DFT results

## tetragonal Ca<sub>6</sub>AgZn (space group I4/mmm, no. 139)
r2SCAN meta-GGA results
colour CIELAB (L*): 88
colour CIELAB (a*): -2
colour CIELAB (b*): 21
colour CIELAB (C*): 21

## EuCuSF (space group P4/nmm)
r2SCAN meta-GGA results
magnetisation: 1.25 T

## triclinic C<sub>16</sub>H<sub>13</sub>CuIN<sub>2</sub>P (space group P-1, no. 2)
HSE06 hybrid DFT results
calculated least direct gap: 3.11 eV
calculated band gap with spin-orbit coupling: 3.01 eV
calculated least direct gap with spin-orbit coupling: 3.01 eV

## tetragonal La<sub>2</sub>PtZn<sub>3</sub>Ga<sub>4</sub> (space group P-4m2, no. 115)
r2SCAN meta-GGA results
reflectance (450 nm): 54 %
reflectance (550 nm): 57 %
reflectance (633 nm): 59 %
reflectance (650 nm): 59 %

## tetragonal MgGa<sub>2</sub>Sn (space group P4/mmm, no. 123)
r2SCAN meta-GGA results
unscreened plasma energy of free electrons: 9.77 eV
least unscreened plasma energy over polarisations: 9.71 eV
lowest plasmon: 13.42 eV
plasmonic quality −ε1/ε2 at 633 nm: 1.9
sunlight absorbed by an opaque piece: 12 %
daylight through a 10 nm film: 13 %

## scheelite-type sodium bismuth tungstate (space group I-4, no. 82)
r2SCAN meta-GGA results
electrons per atom (filled shells, O 2p): 4.8
band centre from the valence band top (filled shells, O 2p): -2.62 eV

## rhombohedral ScPd<sub>3</sub>Ga<sub>3</sub> (space group R-3, no. 148)
r2SCAN meta-GGA results
electrons per atom (filled shells, Sc 3d): 1.8
band centre from the Fermi level (filled shells, Sc 3d): -2.55 eV
electrons per atom (filled shells, Pd 4d): 9.3
band centre from the Fermi level (filled shells, Pd 4d): -3.70 eV
electrons per atom (filled shells, Ga 4s): 1.1
band centre from the Fermi level (filled shells, Ga 4s): -6.88 eV

## orthorhombic C<sub>4</sub>H<sub>6</sub>MnO<sub>6</sub> (space group P2<sub>1</sub>2<sub>1</sub>2<sub>1</sub>, no. 19)
r2SCAN+U+rVV10 shifted to the HSE06 gap results
refractive index at long wavelengths: 1.60
electronic permittivity: 2.57
refractive index at 589 nm: 1.62
birefringence at long wavelengths: 0.022
birefringence at 589 nm: 0.024
Abbe number: 56

## hexagonal Ag<sub>3</sub>ZnGa<sub>3</sub> (space group P6<sub>3</sub>/m, no. 176)
r2SCAN meta-GGA results
width of hyperbolic range: 0.00 eV
mean interband ε2 from 800 to 2500 nm: 83

## rhombohedral Y<sub>8</sub>CP<sub>3</sub>S<sub>4</sub> (space group R-3m, no. 166)
r2SCAN meta-GGA results
band centre from the Fermi level (filled shells, S 3p): -4.94 eV

## Zr2CrFe3 (space group P63/mmc)
r2SCAN meta-GGA results
field gradient Vzz (Zr): -1.97 ×10²¹ V/m²
field gradient's asymmetry (Zr): 0.00
quadrupole coupling size (Zr): 8.40 MHz
highest NQR line (Zr): 2.52 MHz
field gradient Vzz (Cr): -2.13 ×10²¹ V/m²
field gradient's asymmetry (Cr): 0.00

## trigonal TlSrUCl<sub>6</sub> (space group P-31c, no. 163)
r2SCAN+U results
mean Bader basin volume (Tl): 34.7 Å³
mean Bader basin volume (Sr): 19.2 Å³
mean Bader basin volume (U): 22.0 Å³
mean Bader basin volume (Cl): 37.8 Å³